When Zr4TaFe5 in P4/mmm is calculated with r²SCAN, the states at Fermi level with spin-orbit coupling is 0.47 per eV per atom and the cohesive energy with spin-orbit coupling is 5.32 eV/atom.

We ran r²SCAN on La6Ru3Au in P21/m and found that its states at Fermi level with spin-orbit coupling is 0.65 per eV per atom.

We ran r²SCAN on Hf2Pt in I4/mmm and found that its states at Fermi level with spin-orbit coupling is 0.48 per eV per atom and its cohesive energy with spin-orbit coupling is 6.52 eV/atom.

We ran r²SCAN on Lu$_{3}$SnC (lutetium tin carbide) in Pm$\bar{3}$m and found that its states at Fermi level with spin-orbit coupling is 0.41 per eV per atom.

When LaPtO3 in P21/m is calculated with r²SCAN, the states at Fermi level with spin-orbit coupling is 0.37 per eV per atom and the cohesive energy with spin-orbit coupling is 5.65 eV/atom.

We ran r²SCAN on Ba$_{2}$Au$_{3}$As (barium gold arsenide) in Fmmm and found that its states at Fermi level with spin-orbit coupling is 0.34 per eV per atom.

When BiSc2TeO8 in Cmmm is calculated with r²SCAN, the states at Fermi level with spin-orbit coupling is 0.10 per eV per atom.

When FeIr in Pm-3m is calculated with r²SCAN, the states at Fermi level with spin-orbit coupling is 0.26 per eV per atom and the cohesive energy with spin-orbit coupling is 5.69 eV/atom.

We ran r²SCAN on La$_{10}$Sn$_{3}$P$_{3}$ (lanthanum tin phosphide) in P$\bar{6}$2m and found that its states at Fermi level with spin-orbit coupling is 0.78 per eV per atom.

We ran r²SCAN on Ti2AuN in P63/mmc and found that its states at Fermi level with spin-orbit coupling is 0.35 per eV per atom.

We ran r²SCAN on La$_{3}$Al$_{2}$Sn$_{2}$ intermetallic in Immm and found that its states at Fermi level with spin-orbit coupling is 0.41 per eV per atom.

We ran r²SCAN on ZrPtIn$_{2}$ intermetallic in Cmcm and found that its states at Fermi level with spin-orbit coupling is 0.34 per eV per atom.

When Y8CAs3Te3 in R-3m is calculated with r2SCAN+rVV10, the states at Fermi level with spin-orbit coupling is 0.64 per eV per atom.

When Ni$_{2}$IrGa$_{3}$ intermetallic in P4/mmm is calculated with r²SCAN, the states at Fermi level with spin-orbit coupling is 0.35 per eV per atom.

We ran r2SCAN+rVV10 on LiSbPo$_{2}$ in C2/c and found that its states at Fermi level with spin-orbit coupling is 0.17 per eV per atom.

We ran r2SCAN+rVV10 on PaHSI in R3m and found that its states at Fermi level with spin-orbit coupling is 0.60 per eV per atom.